Calculated properties

formula; case; theory; remark; mean cation q_Bader (cation layer 1 from the +P face) [e]; mean cation q_Bader (cation layer 2 from the +P face) [e]; mean cation q_Bader (cation layer 3 from the +P face) [e]; mean cation q_Bader (cation layer 4 from the +P face) [e]; mean cation q_Bader (cation layer 5 from the +P face) [e]
a free-standing (111) film of 5 cation layers cut from polar orthorhombic (Pca21) Hf0.5Zr0.5O2; polar axis c, Hf and Zr in alternate planes, in-plane lattice relaxed, with areas as cut, bare; r2SCAN+rVV10; not checked against measurements; 2.64; 2.67; 2.67; 2.67; 2.64